Computed values

clean TiN (100) facet, tricarbonyl(1,3-cyclohexadiene)ruthenium adsorbed on a full inhibitor layer of ethanol (bound by EtOH → C2H5O* + ½ H2; 6.7 per nm²), less one molecule per cell,, 1.78 nm² supercell | rev-vdW-DF2//r2SCAN+rVV10 (remark: not checked against measurements) | molecular ΔE_ads (negative for binding): -0.56 eV
bare W(110) surface, MoF6 adsorbed on a full inhibitor layer of aniline (bound by aniline → C6H6N* + ½ H2; 2.7 per nm²), less one molecule per cell,, 1.48 nm² supercell | r2SCAN+rVV10 (remark: not checked against measurements) | molecular ΔE_ads (negative for binding): -4.85 eV
amorphous HfO2 with 6.7 OH per nm², carrying the product of Ru(dmbd)(CO)3 → Ru(dmbd)(CO)2* + CO, H2 adsorbed, 1.19 nm² cell | HSE06-D3(BJ)//r2SCAN+rVV10 (remark: not checked against measurements; one patch of a glass that a learned potential made; the precursor's own reaction is doubtful) | molecular ΔE_ads (negative for binding): -0.13 eV
bare Ru(0001) surface, tricarbonyl(trimethylenemethane)ruthenium adsorbed on a full inhibitor layer of imidazole (bound by imidazole → C3H3N2* + ½ H2; 4.4 per nm²), less one molecule per cell,, 1.57 nm² supercell | rev-vdW-DF2//r2SCAN+rVV10 (remark: not checked against measurements) | molecular ΔE_ads (negative for binding): -0.64 eV